hexagonal TiNi<sub>2</sub>(10-10) [P6<sub>3</sub>/mmc, no. 194], t<sub>film</sub> = 4.1 Å | r²SCAN | average nearest-neighbour interatomic distance: 2.377 Å | separation of the film's two opposite outermost atomic planes: 2.859 Å | shortest interatomic contact: 2.263 Å
tetragonal ScFe<sub>4</sub>As<sub>2</sub>(100) [P4<sub>2</sub>/mnm, no. 136], t<sub>film</sub> = 3.5 Å | GGA-PBEsol | average nearest-neighbour interatomic distance: 2.307 Å | separation of the film's two opposite outermost atomic planes: 2.714 Å | shortest interatomic contact: 2.183 Å
Ta2NbW2Mo4 [C2/m], (100) surface, 6.4 Å film | r²SCAN | average nearest-neighbour interatomic distance: 2.640 Å | separation of the film's two opposite outermost atomic planes: 5.334 Å | shortest interatomic contact: 2.542 Å
monoclinic LuWO<sub>4</sub>(010) [P2/c, no. 13], t<sub>film</sub> = 5.5 Å | r²SCAN | average nearest-neighbour interatomic distance: 1.907 Å | separation of the film's two opposite outermost atomic planes: 4.496 Å | shortest interatomic contact: 1.823 Å
trigonal PtNi<sub>5</sub>(10-10) [P-3m1, no. 164], t<sub>film</sub> = 6.6 Å | r²SCAN | average nearest-neighbour interatomic distance: 2.414 Å | separation of the film's two opposite outermost atomic planes: 5.573 Å | shortest interatomic contact: 2.378 Å
cubic Rh<sub>6</sub>Al<sub>2</sub>B(111) [Fm-3m, no. 225], t<sub>film</sub> = 9.0 Å | r²SCAN | average nearest-neighbour interatomic distance: 2.152 Å | separation of the film's two opposite outermost atomic planes: 6.675 Å | shortest interatomic contact: 1.983 Å
cubic MgZrZn<sub>2</sub>(110) [Fm-3m, no. 225], t<sub>film</sub> = 11.5 Å | r²SCAN | average nearest-neighbour interatomic distance: 2.780 Å | separation of the film's two opposite outermost atomic planes: 9.671 Å | shortest interatomic contact: 2.710 Å
BaAgCrTe3 [P21/m], (010) surface, 8.5 Å film | GGA-PBEsol | average nearest-neighbour interatomic distance: 2.765 Å | separation of the film's two opposite outermost atomic planes: 7.088 Å | shortest interatomic contact: 2.542 Å
PdBaSbO₆(112̄0) slab [P312, no. 149], 10.5 Å thick | GGA-PBEsol | average nearest-neighbour interatomic distance: 2.003 Å | separation of the film's two opposite outermost atomic planes: 9.865 Å | shortest interatomic contact: 1.806 Å
tetragonal SrFeRhAs<sub>2</sub>(100) [I-4m2, no. 119], t<sub>film</sub> = 7.9 Å | r²SCAN | average nearest-neighbour interatomic distance: 2.515 Å | separation of the film's two opposite outermost atomic planes: 7.723 Å | shortest interatomic contact: 2.314 Å
ScPdIn2, (001) film, about 11 Å thick (on the ordered crystal's own axes), with Al for the outermost In | GGA-PBEsol | average nearest-neighbour interatomic distance: 2.669 Å | geometric thickness (center to center of the outermost atoms): 9.502 Å | nearest-neighbor distance between a substituted site and the rest of the film: 2.543 Å
monoclinic Sc<sub>6</sub>GeS<sub>5</sub>(010) [C2/m, no. 12], t<sub>film</sub> = 11.0 Å | r²SCAN | average nearest-neighbour interatomic distance: 2.569 Å | separation of the film's two opposite outermost atomic planes: 9.424 Å | shortest interatomic contact: 2.480 Å
ZnMoF6 [R-3], (11-20) surface, 5.2 Å film | r²SCAN | average nearest-neighbour interatomic distance: 1.909 Å | separation of the film's two opposite outermost atomic planes: 5.255 Å | shortest interatomic contact: 1.836 Å
V<sub>2</sub>W<sub>5</sub>, (001)-oriented slab, approx. thickness: 14 Å, orientation: {310} (parent cubic basis), substitution: Cr for outermost W | GGA-PBEsol | average nearest-neighbour interatomic distance: 2.567 Å | geometric thickness (center to center of the outermost atoms): 12.16 Å | nearest-neighbor distance between a substituted site and the rest of the film: 2.416 Å
orthorhombic Sr<sub>2</sub>Ga<sub>3</sub>(001) [Cmcm, no. 63], t<sub>film</sub> = 6.5 Å | r²SCAN | average nearest-neighbour interatomic distance: 2.794 Å | separation of the film's two opposite outermost atomic planes: 4.282 Å | shortest interatomic contact: 2.433 Å
TiCoNi2Al2 [Cmmm], (010) surface, 18.6 Å film | r²SCAN | average nearest-neighbour interatomic distance: 2.474 Å | separation of the film's two opposite outermost atomic planes: 16.58 Å | shortest interatomic contact: 2.405 Å